## organosilicate glass (SiCOH) with CH3/Si = 1/3 (Si30C10O55H30 model), reaction Si-CH3 + NH3 → Si-NH2 + CH4 of one molecule with one Si-CH3 bond, representative scissile bond of 1.83 Å, attacked Si center bearing 3 O and 1 C, departing C bearing 3 H and 1 Si, angled 109°, 111° and 112° from that bond
r2SCAN+rVV10 results
remark: barely checked against measurements; the glass is a bond-switching model; probably about 0.2 eV too low, to judge by coupled cluster on molecules
transition-state energy (relative to the free gas and the empty glass): 2.18 eV
activation barrier (from the molecule's lowest state beside the bond): 2.58 eV

## a-Si3N4 with 4.3 NH2/nm² and 4.3 NH/nm², reaction [C5H7O2]* + Hf(NEtMe)4 → NEtMe* + [C5H7O2]Hf(NEtMe)3 (Hf(NEtMe)4 = tetrakis(ethylmethylamido)hafnium) at a full inhibitor layer of acetylacetone (enol) (bound by Hacac + NH2* → C5H7O2* + NH3; 3.4 per nm²), lateral cell area: 1.16 nm²
HSE06-D3(BJ)//r2SCAN+rVV10 results
remark: not checked against measurements; from a constrained structure, not a true saddle; its edge-sharing tetrahedra may be unusually reactive; one patch of a glass that a learned potential made; other bonds change too; the slab has a lower form
transition-state energy (relative to the separated reactants): 5.47 eV
activation barrier (from the adsorbed state): 6.25 eV

## amorphous HfO2 with 6.7×10¹⁴ OH/cm², reaction O-H* + Hf(NMe2)4 → O-Hf(NMe2)3* + HNMe2 (Hf(NMe2)4 = tetrakis(dimethylamido)hafnium) at a full inhibitor layer of benzenethiol (bound by PhSH + OH* → C6H5S* + H2O; 4.2 per nm²), lateral cell area: 1.19 nm²
optB88-vdW//r2SCAN+rVV10 results
remark: not checked against measurements; from a constrained structure, not a true saddle; one patch of a glass that a learned potential made
transition-state energy (relative to the separated reactants): 2.04 eV
activation barrier (from the adsorbed state): 3.04 eV
shift of the transition-state energy by the inhibitor (inhibited less uninhibited surface, each at its best site): 4.05 eV

## clean (100) surface of TiN, reaction Ru(dmbd)(CO)3 → Ru(CO)3* + dmbd* (Ru(dmbd)(CO)3 = tricarbonyl(2,3-dimethylbutadiene)ruthenium) at a full inhibitor layer of pyridine (bound by pyridine → C5H4N* + ½ H2; 4.5 per nm²), lateral cell area: 1.78 nm²
r2SCAN+rVV10 results
remark: not checked against measurements; from a constrained structure, not a true saddle
transition-state energy (relative to the separated reactants): 5.39 eV
shift of the transition-state energy by the inhibitor (inhibited less uninhibited surface, each at its best site): 6.45 eV

## hydrogen-free a-SiOC containing 9 at.% carbon (Si42C10O64 cell), reaction Si-C + H2 → Si-H + H-C of one molecule with one Si-C bond, averaged over 3 representative bonds
PBE0-D3(BJ) on r2SCAN+rVV10 geometries results
remark: barely checked against measurements; the glass is a bond-switching model; probably about 0.2 eV too low, to judge by coupled cluster on molecules
transition-state energy (relative to the free gas and the empty glass): 3.04 eV
activation barrier (from the molecule's lowest state beside the bond): 2.57 eV

## amorphous SiBCN (hydrogen content 8 at.%, cell composition Si28B24N54C8H10), reaction B-C + NH3 → B-NH2 + H-C of one molecule with one B-C bond, one representative bond, d(B–C) = 1.55 Å, attacked B bound to 2 N + 1 C, leaving C to 2 B + 2 Si, angles to the bond at C = 99°, 111°, 118°
PBE0-D3(BJ) on r2SCAN+rVV10 geometries results
remark: barely checked against measurements; the glass is a bond-switching model; this glass's gap and easiest reactions may be those of defects; probably about 0.2 eV too low, to judge by coupled cluster on molecules
transition-state energy (relative to the free gas and the empty glass): 1.59 eV

## Ru (0001), bare, reaction [C6H5N]H* + Ta(NtBu)(NMe2)3 → [C6H5N]Ta(NtBu)(NMe2)2* + HNMe2 (Ta(NtBu)(NMe2)3 = (tert-butylimido)tris(dimethylamido)tantalum) at a full inhibitor layer of aniline (bound by aniline → C6H6N* + ½ H2; 1.9 per nm²), lateral cell area: 1.57 nm²
r2SCAN+rVV10 results
remark: not checked against measurements
transition-state energy (relative to the separated reactants): -0.39 eV
activation barrier (from the adsorbed state): 0.76 eV
reaction energy (from the separated reactants to the adsorbed products): -1.17 eV
reaction energy (from the separated reactants to the separated products): -0.93 eV

## W (110), bare, reaction [C4H3N]H* + HfCp(NMe2)3 → [C4H3N]Hf(C5H5)(NMe2)2* + HNMe2 (HfCp(NMe2)3 = (cyclopentadienyl)tris(dimethylamido)hafnium) at a full inhibitor layer of pyrrole (bound by pyrrole → C4H4N* + ½ H2; 4.7 per nm²), lateral cell area: 1.48 nm²
optB88-vdW//r2SCAN+rVV10 results
remark: not checked against measurements; an unconfirmed saddle
transition-state energy (relative to the separated reactants): 0.23 eV
activation barrier (from the adsorbed state): 1.49 eV